{"formula": "Ta(NMe2)5 adsorbed on α-cristobalite SiO2(101) with 4.9 single silanols per nm²", "case": "coverage 0.61 per nm², intact", "xc": "r²SCAN+rVV10", "remark": "at best metastable, as a reacted form is lower in r2SCAN+rVV10", "shortest donor-H-to-acceptor distance in O-H···N hydrogen bonds from the surface [Å]": 1.84, "maximum change in Ta–N bond length upon adsorption [Å]": 0.071, "maximum change in C–N bond length upon adsorption [Å]": 0.021}